First-principles data

Crystal; Space group; System; Functional; Result; experiment
w-BN; -; at 16 GPa; GW (G₀W₀@PBE); calculated band gap 6.65 eV; BN (hexagonal, P63/mmc) at ambient pressure: band gap 5.95 eV
B₄PN₃; No. 215; -; DFT-PBE; "hole mass (harmonic mean over directions) 0.424 m_e; shear modulus (Hill average) 261.2 GPa; Young's modulus (Hill average) 596.6 GPa; highest zone-centre vibration of the computed cell 1153 cm⁻¹; energy of mixing from BP and BN in the F-43m structure 480.7 meV/atom; Poisson's ratio (Hill average) 0.142"; -